Simulation summary

WC gives In substituting for Al in gamma′-Ni3Al (Pm-3m) (25% In) an average DOS within approximately ±0.4 eV of the Fermi level of 1.009 states/eV per atom, a spin polarization near E_F of -28.48 %, a net magnetic moment of the simulation cell (spin only) of 2.833 μB and a highest spin moment of any atom of 0.245 μB.
optB88-vdW predicts that Ag3Hf2Pd (#99) has an average DOS within approximately ±0.4 eV of the Fermi level of 0.431 states/eV per atom.
r²SCAN predicts that a Si dopant on a C site (site 3 of 3) in C5Ti8 (#166) (1 out of 10) (remark: doubtful: the average over energy may be far from the value at the Fermi level itself, and can even change the other way) has an average DOS within approximately ±0.4 eV of the Fermi level of 0.501 states/eV per atom.
r²SCAN predicts that HfZrTiN3 (P-6m2) has an average DOS within approximately ±0.4 eV of the Fermi level of 0.278 states/eV per atom.
rev-vdW-DF2 predicts that a Pd dopant on a Pt site (site 3 of 3) in Pt5Rh (#123) (1 out of 45) has an average DOS within approximately ±0.4 eV of the Fermi level of 1.518 states/eV per atom.
PBEsol predicts that Cl substituting for C (site 2 of 2) in Ta5Ga2C3 (R-3m) (16.7% Cl) has an average DOS within approximately ±0.4 eV of the Fermi level of 0.366 states/eV per atom.
r2SCAN+D3(BJ)+SOC predicts that a Ca dopant on a Sr site in AuGe3Sr2Zn4 (#21) (1 out of 6) has an average DOS within approximately ±0.4 eV of the Fermi level of 0.275 states/eV per atom.
rev-vdW-DF2 predicts that Co2Ni3RuTa2 (#38) has an average DOS within approximately ±0.4 eV of the Fermi level of 0.781 states/eV per atom, a spin polarization near E_F of -23.36 % and a highest spin moment of any atom of 0.543 μB.
r²SCAN gives a neutral Pd-on-Zn antisite (12-fold site) in AuPd2Zn6 (#189) (cell size N_atoms = 27) an average DOS within approximately ±0.4 eV of the Fermi level of 0.310 states/eV per atom.
PBEsol predicts that In2La3 (#71) has an average DOS within approximately ±0.4 eV of the Fermi level of 0.976 states/eV per atom.
HSE12s+SOC predicts that a Hg dopant on an Au site (next to 2 Au, 3 In and 4 Sb) in Au4In3Sb (#25) (x_Hg = 25%) has an average DOS within approximately ±0.4 eV of the Fermi level of 0.318 states/eV per atom.
rev-vdW-DF2 gives a neutral Al self-interstitial in AlAsC2Nb4 (#187) (cell size N_atoms = 32) an average DOS within approximately ±0.4 eV of the Fermi level of 0.393 states/eV per atom.
HSE03 gives a neutral Cu-site vacancy (14-fold site) in Al2Cu3Zn (#74) (cell size N_atoms = 24) an average DOS within approximately ±0.4 eV of the Fermi level of 0.160 states/eV per atom.
LAK predicts that Pd3Pt2Yb (#65) has an average DOS within approximately ±0.4 eV of the Fermi level of 0.697 states/eV per atom.
r2SCAN+rVV10 predicts that CoIrTa (#194) has an average DOS within approximately ±0.4 eV of the Fermi level of 0.634 states/eV per atom.
r²SCAN gives a P dopant on a Se site (site 2 of 2) in ReS4Se4W3 (#25) (1 out of 8) an average DOS within approximately ±0.4 eV of the Fermi level of 0.284 states/eV per atom, a spin polarization near E_F of 4.14 %, a net magnetic moment of the simulation cell (spin only) of 0.549 μB and a highest spin moment of any atom of 0.276 μB.
OFR2 gives a Lu dopant on an In site in antiperovskite InNSc3 (x_Lu = 25%) (remark: doubtful: the average over energy may be far from the value at the Fermi level itself, and can even change the other way) an average DOS within approximately ±0.4 eV of the Fermi level of 0.691 states/eV per atom.
PBEsol gives GeIrPr (#62) an average DOS within approximately ±0.4 eV of the Fermi level of 2.086 states/eV per atom, a spin polarization near E_F of 79.66 % and a highest spin moment of any atom of 1.945 μB.
r2SCAN+SOC gives hcp Ti an average DOS within approximately ±0.4 eV of the Fermi level of 1.170 states/eV per atom.
PBEsol predicts that a neutral Ti-on-Al antisite (site 1 of 2) in Al3Ru6TaTi2 (#164) (cell size N_atoms = 36) has an average DOS within approximately ±0.4 eV of the Fermi level of 0.602 states/eV per atom.
v2-sregTM gives neutral O in an interstitial position in triclinic Bi2Rh (cell size N_atoms = 24) an average DOS within approximately ±0.4 eV of the Fermi level of 0.409 states/eV per atom.
LDA predicts that a neutral Fe-site vacancy (site 4 of 4) in CoFe7 (#166) (cell size N_atoms = 32) has an average DOS within approximately ±0.4 eV of the Fermi level of 1.069 states/eV per atom, a spin polarization near E_F of 3.65 %, a net magnetic moment of the simulation cell (spin only) of 70.89 μB and a highest spin moment of any atom of 2.568 μB.
optPBE-vdW gives an Ir dopant on a Ge site in Co7Ge6Ti4 (#229) (1 out of 12) an average DOS within approximately ±0.4 eV of the Fermi level of 0.687 states/eV per atom.
HSE06 predicts that MoNbSe8Ta2 (#187) has an average DOS within approximately ±0.4 eV of the Fermi level of 0.436 states/eV per atom.
BLYP predicts that a Hg dopant on an Al site in AlCoF6 (#148) (1 out of 4) has an average DOS within approximately ±0.4 eV of the Fermi level of 0.462 states/eV per atom, a spin polarization near E_F of -68.86 % and a highest spin moment of any atom of 3.187 μB.
r2SCAN+D3(BJ)-ATM predicts that Ca3Ge2La (#26) has an average DOS within approximately ±0.4 eV of the Fermi level of 0.699 states/eV per atom.
r2SCAN+SOC gives a neutral Cu-on-Sc antisite in CuSc2Y (#63) (cell size N_atoms = 32) an average DOS within approximately ±0.4 eV of the Fermi level of 1.005 states/eV per atom.
TASK gives a neutral Pd-on-Ge antisite in Ge2La2Pd5 (#123) (cell size N_atoms = 36) an average DOS within approximately ±0.4 eV of the Fermi level of 0.370 states/eV per atom.
r²SCAN predicts that a Pb dopant on a Ge site (site 1 of 2) in Ge5TeY8 (#82) (1 out of 10) has an average DOS within approximately ±0.4 eV of the Fermi level of 0.672 states/eV per atom.
rVV10 gives Sb substituting for Te (site 2 of 2) in Pt3SSe3Te2 (Cm) (1 in 12) an average DOS within approximately ±0.4 eV of the Fermi level of 0.297 states/eV per atom.
PBEsol predicts that a Ga dopant on a Sn site in AuIn3SbSn (#25) (1 out of 4) has an average DOS within approximately ±0.4 eV of the Fermi level of 0.459 states/eV per atom.
HISS predicts that V8Rh (I4/mmm) has an average DOS within approximately ±0.4 eV of the Fermi level of 0.835 states/eV per atom.